Calculations on CuLaCaSe2Te (space group Cmcm, orthorhombic) with HSE06 yield a calculated widest gap near the Fermi level of 1.589 eV and a calculated gap between filled and empty levels of 1.589 eV. Calculations on the CuAu8Ge2(010) surface (space group C2/m, monoclinic) (5.3 Å film) with HSE06 yield a work function of 4.87 eV. With PBEsol, we obtain for a neutral Cu vacancy (V_Cu) in Cu2Pt3 (space group P4/m, tetragonal) (30-atom cell, Pt-rich) a defect formation energy of 1.26 eV. Calculations on Se substituting for O (Se_O) (site 3 of 3) in InNa3P2O8 (space group C2/m, monoclinic) (1 in 24) with r2SCAN+D3(BJ)-ATM yield a substitution energy of 4.23 eV. Calculations on the Pd7Fe2(001) surface (space group Fmmm, orthorhombic) (11.6 Å film) with HSEsol yield a density of states within about 0.2 eV of the Fermi level of 0.296 states/eV per atom, a spin polarisation near the Fermi level of -25.58 % and a largest spin moment on one atom of 3.875 μB. Calculations on a neutral Al-on-Mo antisite (Al_Mo) in AlMo2N (space group P63/mmc, hexagonal) (32-atom cell) with r2SCAN yield a mean outward shift of the defect site's first shell of neighbours of 0.008 Å and a largest shift of a host atom of 0.049 Å. With HSE12, we obtain for a neutral Sn vacancy (V_Sn) (11-fold site) in Sn2Au3Ca2 (space group C2/m, monoclinic) (42-atom cell) a density of states within about 0.4 eV of the Fermi level of 0.278 states/eV per atom. Calculations on Rb3KGe2I8 (space group Amm2, orthorhombic) with PBEsol (remark: doubtful: it relaxed to a cell whose proportions differ from the given one's by over 8%) yield a volume of 43.2 Å³/atom. Calculations on the InZnPS(11-20) surface (space group R3m, rhombohedral) (8.0 Å film) with PBEsol yield an electron affinity of 3.90 eV. With HLE16, we obtain for a two-dimensional crystal of InSe2 (space group C2/m, monoclinic) (2 layers) an ionization energy of 7.18 eV. With r2SCAN+rVV10, we obtain for Zn substituting for Cu (Zn_Cu) in HgCu2SiS2Te2 (space group C2, monoclinic) (1 in 8) (remark: doubtful) a substitution energy of 0.11 eV. Calculations on As substituting for O (As_O) (site 6 of 8) in TiLaNO2 (space group P1, triclinic) (6.25% As) with r2SCAN+D3(BJ)-ATM yield a net spin moment of the cell of 1 μB and a largest spin moment on one atom of 0.269 μB. With HSE03, we obtain for the Ga5PAs3Sb(010) surface (space group Imm2, orthorhombic) (6.1 Å film) an electron affinity of 4.65 eV. With revTPSS, we obtain for Co4Nb4Si3Ge (space group P-43m, cubic) a mean electron mass of 0.23 m_e. Calculations on Br substituting for Te (Br_Te) in AlZr6Te2 (space group P31m, trigonal) (1 in 6) with r2SCAN+SOC yield a density of states within about 0.4 eV of the Fermi level of 0.740 states/eV per atom. With HSEsol, we obtain for the (001) surface of La2PdNiCu (space group P21/m) (14.0 Å film) (remark: doubtful: it includes the strain energy of another functional's geometry) a surface energy of 1.10 J/m2.